First-principles data

Within r2SCAN+rVV10, a cluster of 3 Ti atoms on the clean rutile TiO$_{2}$(110) surface (remark: depends on the slab's thickness; this method missed its lab check; reactions weren't searched for, so a lower one may exist) is found to have a relative energy of the surface-bond-cleaving geometry versus the lowest-lying intact geometry of -1.50 eV.
a 5-atom Fe cluster on CH$_{3}$-terminated Si(111), with one CH$_{3}$ per top-layer Si atom was studied in r2SCAN+rVV10 (remark: this method missed its lab check; reactions weren't searched for, so a lower one may exist), where its relative energy of the surface-bond-cleaving geometry versus the lowest-lying intact geometry equals 0.12 eV.
a supported Nb_3 cluster on the θ-TaN(0001) surface with a complete NH layer in the next N positions was studied in GGA-PBEsol (remark: an idealized termination; the same calculation in r2SCAN+rVV10 missed its lab check; reactions weren't searched for, so a lower one may exist), where its relative energy of the surface-bond-cleaving geometry versus the lowest-lying intact geometry equals -5.94 eV.
Within GGA-PBEsol, a 6-atom manganese cluster supported on bare β-Mo$_{2}$N(001) (remark: the same calculation in r2SCAN+rVV10 missed its lab check; reactions weren't searched for, so a lower one may exist) is found to have a relative energy of the surface-bond-cleaving geometry versus the lowest-lying intact geometry of -0.49 eV.
Within r2SCAN+rVV10, Mg_6 on bare Ge(100)-p(2×2) featuring buckled surface dimers, no passivation (remark: this method missed its lab check; reactions weren't searched for, so a lower one may exist) is found to have a relative energy of the surface-bond-cleaving geometry versus the lowest-lying intact geometry of -0.08 eV.
a 5-atom Nb cluster on bare wurtzite ZnO(10-10) was studied in r2SCAN+rVV10 (remark: this method missed its lab check; reactions weren't searched for, so a lower one may exist), where its relative energy of the surface-bond-cleaving geometry versus the lowest-lying intact geometry equals -4.35 eV.
an Fe_6 cluster adsorbed on the α-cristobalite SiO$_{2}$(101) surface at a coverage of 4.9 single silanols/nm² was studied in r2SCAN+rVV10 (remark: this method missed its lab check; reactions weren't searched for, so a lower one may exist), where its relative energy of the surface-bond-cleaving geometry versus the lowest-lying intact geometry equals -1.00 eV.